TaNb2CN2 (space group No. 44), +1% biaxial strain in the (010) plane by DFT (PBE) → maximum first-shell N–neighbour separation r_max 2.363 Å, strain perpendicular to the (010) plane -0.428 %
Ga2B2N3As (space group No. 25), at 2 GPa by rev-vdW-DF2 → maximum first-shell N–neighbour separation r_max 1.794 Å, (V − V0)/V0 -5.695 %
VWN2 (space group No. 44), +2% biaxial strain in the (010) plane by DFT (PBEsol) → maximum first-shell N–neighbour separation r_max 2.141 Å, strain perpendicular to the (010) plane -0.924 %
ordered Ge0.5Si2.5N4 (space group No. 6), -0.8% biaxial strain in the (010) plane by DFT-LDA → maximum first-shell N–neighbour separation r_max 1.815 Å, strain perpendicular to the (010) plane 0.368 %
Mg2SnGeN4 (space group No. 7), +2% biaxial strain in the (001) plane by DFT (PBEsol) → maximum first-shell N–neighbour separation r_max 2.134 Å, strain perpendicular to the (001) plane -1.529 %
ordered Ge2.5Si0.5N4 (space group No. 6), -2.4% biaxial strain in the (001) plane by DFT (PBEsol) → maximum first-shell N–neighbour separation r_max 1.860 Å, strain perpendicular to the (001) plane 1.944 %
Sn3GeSi2N8 (space group Pm), +0.75% uniaxial strain along [010] by DFT (PBE) → maximum first-shell N–neighbour separation r_max 2.086 Å, average strain perpendicular to the loading direction -0.127 %
Ga3B3N5As (space group No. 8), +2.4% uniaxial strain along [100] by DFT (PBEsol) → maximum first-shell N–neighbour separation r_max 1.850 Å, average strain perpendicular to the loading direction -0.803 %
In6AlBN2P6 (space group No. 44), +2.25% uniaxial strain along [010] by DFT (PBE) → maximum first-shell N–neighbour separation r_max 2.254 Å, average strain perpendicular to the loading direction -0.630 %
Ga2AlN3 (space group Immm), -0.5% uniaxial strain along [001] by r2SCAN meta-GGA → maximum first-shell N–neighbour separation r_max 2.114 Å, average strain perpendicular to the loading direction 0.101 %
GeSn2N4 (space group P21/m), +3% biaxial strain in the (001) plane by DFT (PBE) → maximum first-shell N–neighbour separation r_max 2.087 Å, strain perpendicular to the (001) plane -3.052 %
ordered In0.625Sc0.375N (space group No. 35) by DFT (PBEsol) → maximum first-shell N–neighbour separation r_max 2.175 Å